DFT results

Task: estimate the rVV10 result for ordered Hf0.5Ti0.5S0.25Se1.75 (P3m1) ((0001) plane strained biaxially by +2%).
Answer: DOS near E_F (about ±0.4 eV) 0.353 states/eV per atom, energy difference ΔE with respect to the unstrained lattice 7.012 meV atom⁻¹ and average of the two in-plane principal stresses (tension taken as positive) 2.329 GPa

Task: estimate the BEEF-vdW result for Al1 Ba1 Ge2 Ni1 (F222).
Answer: DOS near E_F (about ±0.4 eV) 0.420 states/eV per atom and mixing enthalpy with respect to I4/mmm BaAl2Ge2 and I4/mmm BaNi2Ge2 24.54 meV atom⁻¹

Q: What does DFT (LDA) give for LaOsSi3 (Fmm2)?
A: The DOS near E_F (about ±0.4 eV) is 0.367 states/eV per atom.

Q: What does DFT-r2SCAN give for Ba3 S9 Sc2 Zr1 (P-3m1)?
A: The DOS near E_F (about ±0.4 eV) is 0.551 states/eV per atom and the max. Γ phonon freq. (computed cell) is 417.6 1/cm.

Task: estimate the BEEF-vdW result for CrWCu2Al2 (P4mm).
Answer: DOS near E_F (about ±0.4 eV) 0.462 states/eV per atom and mixing enthalpy with respect to P4/nmm CrCuAl and P4/nmm WCuAl 0.170 meV atom⁻¹

Task: estimate the DFT-PBEsol result for B2 YIr (Pm-3m).
Answer: DOS near E_F (about ±0.4 eV) 0.431 states/eV per atom, C11 129.1 GPa, C12 152.8 GPa and C44 60.75 GPa

Q: What does DFT-HSE06 give for Pd1 Pt1 Sn2 (Pmn21)?
A: The DOS near E_F (about ±0.4 eV) is 0.226 states/eV per atom, the Hill shear modulus is 45.40 GPa, the Young's modulus (Voigt–Reuss–Hill average) is 120.6 GPa, the max. Γ phonon freq. (computed cell) is 193.6 1/cm, the mixing enthalpy with respect to Pnma PdSn and Pnma PtSn is -12.90 meV atom⁻¹ and the Poisson's ratio (Hill) is 0.328.

Q: What does DFT-PBEsol give for Ca1 Mg1 Rh3 Sr1 (R3m) (remark: doubtful: the average over energy may be far from the value at the Fermi level itself, and can even change the other way)?
A: The DOS near E_F (about ±0.4 eV) is 0.934 states/eV per atom.

Q: What does DFT (LDA) give for As3 In4 N1 (Pm-3m)?
A: The DOS near E_F (about ±0.4 eV) is 0.518 states/eV per atom.

Q: What does DFT-PBEsol give for As5 In6 Sb1 (Cm)?
A: The DOS near E_F (about ±0.4 eV) is 0.082 states/eV per atom.

Q: What does DFT-PBEsol give for Ag2 Ga1 Pd1 (Fmmm)?
A: The DOS near E_F (about ±0.4 eV) is 0.316 states/eV per atom, the Hill shear modulus is 29.13 GPa, the Young's modulus (Voigt–Reuss–Hill average) is 81.18 GPa, the max. Γ phonon freq. (computed cell) is 217.6 1/cm, the Poisson's ratio (Hill) is 0.393 and the aggregate compressional wave velocity V_P is 4.000 km/s.

Task: estimate the DFT-PBEsol result for Cr2 Rh9 W1 (P-3m1).
Answer: DOS near E_F (about ±0.4 eV) 0.900 states/eV per atom, DOS spin polarization near E_F 34.16 %, Hill shear modulus 178.6 GPa, Young's modulus (Voigt–Reuss–Hill average) 443.2 GPa, C11 551.1 GPa and C12 167.5 GPa

Q: What does mTASK give for As2 P9 Sb1 (P1)?
A: The DOS near E_F (about ±0.4 eV) is 0.131 states/eV per atom.

Task: estimate the DFT (LDA) result for Co6 Ga1 Ge4 Zn1 (P6/mmm).
Answer: DOS near E_F (about ±0.4 eV) 0.963 states/eV per atom, DOS spin polarization near E_F -9.79 % and maximum local spin moment 0.333 Bohr magnetons

Q: What does r2SCAN+SOC give for Sr2IrPtGe6 (Amm2)?
A: The DOS near E_F (about ±0.4 eV) is 0.304 states/eV per atom and the mixing enthalpy with respect to I4mm SrIrGe3 and I4mm SrPtGe3 is -5.637 meV atom⁻¹.

Task: estimate the HISS result for La2 O2 Pb1 Sn1 (P4mm) (remark: doubtful).
Answer: DOS near E_F (about ±0.4 eV) 0.236 states/eV per atom

Task: estimate the DFT (LDA) result for Ag1 Cs1 F5 K1 (Pmmm).
Answer: DOS near E_F (about ±0.4 eV) 0.402 states/eV per atom, Hill shear modulus 10.93 GPa, Young's modulus (Voigt–Reuss–Hill average) 29.28 GPa, max. Γ phonon freq. (computed cell) 547.1 1/cm, Poisson's ratio (Hill) 0.339 and aggregate compressional wave velocity V_P 3.218 km/s

Q: What does LDA (VWN) give for L10 ZnPt (P4/mmm)?
A: The DOS near E_F (about ±0.4 eV) is 0.214 states/eV per atom.

Task: estimate the DFT-HSE06 result for Ge1 Ni2 Pd1 Pt1 Si1 (P4mm).
Answer: DOS near E_F (about ±0.4 eV) 0.126 states/eV per atom

Q: What does HSE12s give for Al2 Co3 W1 (P4/mmm)?
A: The DOS near E_F (about ±0.4 eV) is 0.178 states/eV per atom.

Q: What does r2SCAN+SOC give for Ag2 At6 Hg1 Li3 (P31m)?
A: The DOS near E_F (about ±0.4 eV) is 0.227 states/eV per atom.

Q: What does DFT-r2SCAN give for La2Au4Zn2GaSn (C222)?
A: The DOS near E_F (about ±0.4 eV) is 0.523 states/eV per atom, the max. Γ phonon freq. (computed cell) is 186.3 1/cm and the mixing enthalpy with respect to I-4m2 LaAu2ZnGa and I-4m2 LaAu2ZnSn is -2.018 meV atom⁻¹.

Task: estimate the DFT (LDA) result for Sc2SiGe (Pm).
Answer: DOS near E_F (about ±0.4 eV) 0.537 states/eV per atom

Task: estimate the WC result for Co1 Ni1 Se6 Y2 (R-3).
Answer: DOS near E_F (about ±0.4 eV) 0.606 states/eV per atom